OH-terminated α-cristobalite SiO₂(101) with 4.9 single Si-OH groups per nm², gain peak (mostly the bend of OH bonded to Hf and Si) in the infrared difference spectrum (after less before, reacting groups only, field normal to the surface, 20 cm-1 line width) of the step O-SiMe3* + HfCl4 → O-HfCl3* + SiMe3Cl (earlier: SiMe3(NMe2) binds at O-H and loses NMe2 as HNMe2), 1.6 nm² cell; r2SCAN+rVV10 (remark: such values missed their lab check in r2SCAN+rVV10; the product may have lower forms); harmonic wavenumber: 1141 cm-1